First-principles data

Task: estimate the ωB97X-D3(BJ) result for the gas-phase ligand exchange Ta(CH3)3Cl2 + Si2H6 → TaH(CH3)2Cl2 + CH3SiH2SiH3.
Answer: Ta-H distance (new bond in the first product) 1.75 Å, Ta-H Mayer bond order (new bond in the first product) 0.98, Hirshfeld charge on the Ta in the first product 0.63 e, Si-C distance (new bond in the second product) 1.88 Å, Si-C Mayer bond order (new bond in the second product) 1.11 and Hirshfeld charge on the Si at the reaction site in the second product 0.23 e

Task: estimate the ωB97X-D3(BJ) result for the reactant complex of the gas-phase abstraction TaH3Cp2 + H → TaH2Cp2 + H2 (doublet).
Answer: Ta-H distance (bond that the reaction breaks) 1.75 Å, Ta-H Mayer bond order (bond that the reaction breaks) 0.90, H-H distance (bond that the reaction forms) 3.14 Å and H-H Mayer bond order (bond that the reaction forms) 0.00

Q: What does ωB97X-D3(BJ) give for the gas-phase abstraction TaH3Cp2 + OH → TaH2Cp2 + H2O?
A: The Ta-H distance (reacting bond in the first reactant) is 1.77 Å, the Ta-H Mayer bond order (reacting bond in the first reactant) is 0.92 and the Hirshfeld charge on the Ta in the first reactant is 0.25 e.

Q: What does ωB97X-D3(BJ) give for gaseous TaHF4 (name: tetrafluorohydridotantalum)?
A: The Ta-H distance is 1.744 Å, the shortest Ta-F distance (center to ligand) is 1.853 Å, the longest Ta-F distance (center to ligand) is 1.875 Å, the smallest F-Ta-F angle is 93 degrees, the largest F-Ta-F angle is 168 degrees and the smallest F-Ta-H angle is 84 degrees.

Task: estimate the ωB97X-D3(BJ) result for gaseous TaH2Cl3⁻ (doublet, anion of: trichlorodihydridotantalum).
Answer: Ta-H distance (center to ligand) 1.772 Å, shortest Ta-Cl distance (center to ligand) 2.337 Å, longest Ta-Cl distance (center to ligand) 2.405 Å, smallest Cl-Ta-Cl angle 99 degrees, largest Cl-Ta-Cl angle 163 degrees and smallest Cl-Ta-H angle 85 degrees

Task: estimate the ωB97X-D3(BJ) result for gaseous TaHF⁻ (triplet, anion of: fluorohydridotantalum).
Answer: Ta-H distance 1.885 Å, Ta-F distance 1.921 Å and F-Ta-H angle 150 degrees

Q: What does ωB97X-D3(BJ) give for the gas-phase abstraction TaH3Cp2 + H → TaH2Cp2 + H2?
A: The Ta-H distance (reacting bond in the first reactant) is 1.77 Å, the Ta-H Mayer bond order (reacting bond in the first reactant) is 0.92 and the Hirshfeld charge on the Ta in the first reactant is 0.25 e.

Task: estimate the ωB97X-D3(BJ) result for the metathesis reaction TaBr₅ + AlH₃ → TaHBr₄ + AlH₂Br in the gas phase.
Answer: Ta-H distance (new bond in the first product) 1.72 Å, Ta-H Mayer bond order (new bond in the first product) 0.95, Hirshfeld charge on the Ta in the first product 0.47 e, Al-Br distance (new bond in the second product) 2.25 Å, Al-Br Mayer bond order (new bond in the second product) 1.18 and Hirshfeld charge on the Al in the second product 0.49 e